Calculated properties

L21 TiCu<sub>2</sub>Al, Re on the Cu site, 25% Re by r2SCAN+rVV10 → mean density of states in a window of roughly ±0.4 eV centred on E<sub>F</sub> 0.492 states/eV per atom
Ti2Mo3Si4 (space group P21/c), In substituting for Si (next to 4 Mo, 1 Si and 4 Ti), 1 in 16 by r2SCAN → mean density of states in a window of roughly ±0.4 eV centred on E<sub>F</sub> 0.654 states/eV per atom
Ti<sub>3</sub>As (space group I-4, no. 82) by r2SCAN → mean density of states in a window of roughly ±0.4 eV centred on E<sub>F</sub> 0.785 states/eV per atom
AgCuAl<sub>6</sub> (space group Fm-3m, no. 225), neutral Ag vacancy, 32-atom cell by HSE06 (remark: doubtful) → mean density of states in a window of roughly ±0.4 eV centred on E<sub>F</sub> 0.329 states/eV per atom
Y2PdAuAl4 (space group Amm2), neutral Y vacancy (next to 10 Al, 2 Au, 3 Pd and 2 Y), 32-atom cell by PBEsol → mean density of states in a window of roughly ±0.4 eV centred on E<sub>F</sub> 0.408 states/eV per atom
Zr<sub>3</sub>TiN<sub>4</sub> (space group Cmmm, no. 65), neutral Zr vacancy (site 1 of 2), 32-atom cell by HSE06 → mean density of states in a window of roughly ±0.4 eV centred on E<sub>F</sub> 0.265 states/eV per atom
Sc<sub>3</sub>Ni<sub>4</sub>Ge<sub>4</sub> (space group Immm, no. 71), neutral Ni antisite on the Ge site (9-fold site), 33-atom cell by r2SCAN (remark: doubtful: the average over energy may be far from the value at the Fermi level itself, and can even change the other way) → mean density of states in a window of roughly ±0.4 eV centred on E<sub>F</sub> 0.553 states/eV per atom
TaW<sub>3</sub>Se<sub>8</sub> (space group Imm2, no. 44) by GFN1-xTB (tight binding) → mean density of states in a window of roughly ±0.4 eV centred on E<sub>F</sub> 0.443 states/eV per atom
α-NbPd<sub>3</sub> by r2SCAN → mean density of states in a window of roughly ±0.4 eV centred on E<sub>F</sub> 0.476 states/eV per atom
ZrSi<sub>2</sub> (space group C2/c, no. 15) by r2SCAN → mean density of states in a window of roughly ±0.4 eV centred on E<sub>F</sub> 0.254 states/eV per atom
W<sub>2</sub>Mo<sub>8</sub>Cr (space group C2/m, no. 12) by HSE06 → mean density of states in a window of roughly ±0.4 eV centred on E<sub>F</sub> 0.458 states/eV per atom
Ti<sub>2</sub>HfCN<sub>2</sub> (space group P-3m1, no. 164), O on the N site (site 3 of 3), 1 in 16 by PBEsol → mean density of states in a window of roughly ±0.4 eV centred on E<sub>F</sub> 0.336 states/eV per atom
TiSnTaS6 (space group Cm), neutral S vacancy (next to 2 Sn and 1 Ti), 27-atom cell by HISS → mean density of states in a window of roughly ±0.4 eV centred on E<sub>F</sub> 0.184 states/eV per atom
MoN (space group P6<sub>3</sub>/mmc, no. 194) by BEEF-vdW → mean density of states in a window of roughly ±0.4 eV centred on E<sub>F</sub> 0.464 states/eV per atom
Ag7Cu2 (space group P-3m1) by PBEsol → mean density of states in a window of roughly ±0.4 eV centred on E<sub>F</sub> 0.273 states/eV per atom
BaAg2InSe4 (space group I-42m), neutral Se vacancy, 32-atom cell by HSE12s → mean density of states in a window of roughly ±0.4 eV centred on E<sub>F</sub> 0.185 states/eV per atom
TiNbZn4 (space group F-43m), neutral Ti-on-Zn antisite, 24-atom cell by HSE06 → mean density of states in a window of roughly ±0.4 eV centred on E<sub>F</sub> 0.728 states/eV per atom
NbIrNiZn (space group I-4m2, no. 119), Li on the Ni site, 1 in 8 by PBEsol (remark: doubtful: the average over energy may be far from the value at the Fermi level itself, and can even change the other way) → mean density of states in a window of roughly ±0.4 eV centred on E<sub>F</sub> 0.535 states/eV per atom
Ti<sub>4</sub>MoIr<sub>3</sub> (space group Fmmm, no. 69) by PBEsol → mean density of states in a window of roughly ±0.4 eV centred on E<sub>F</sub> 0.604 states/eV per atom
Zr<sub>6</sub>FeAs<sub>2</sub> (space group P31m, no. 157), Ge on the As site, 1 in 6 by PBEsol → mean density of states in a window of roughly ±0.4 eV centred on E<sub>F</sub> 0.911 states/eV per atom
CoNi<sub>5</sub>S<sub>8</sub> (space group F-43m, no. 216), Se on the S site (next to 4 Ni), 12.5% Se by r2SCAN → mean density of states in a window of roughly ±0.4 eV centred on E<sub>F</sub> 0.549 states/eV per atom
RuSn<sub>2</sub> (space group I4/mcm, no. 140) by PBEsol → mean density of states in a window of roughly ±0.4 eV centred on E<sub>F</sub> 0.681 states/eV per atom
Sc<sub>5</sub>GeSe<sub>5</sub> (space group P-1, no. 2), neutral Ge antisite on the Sc site (site 3 of 3), 33-atom cell by HSEsol → mean density of states in a window of roughly ±0.4 eV centred on E<sub>F</sub> 0.169 states/eV per atom
Ca<sub>2</sub>BiAs (space group P4/mmm, no. 123), neutral Bi self-interstitial, 32-atom cell by r2SCAN+rVV10 → mean density of states in a window of roughly ±0.4 eV centred on E<sub>F</sub> 0.430 states/eV per atom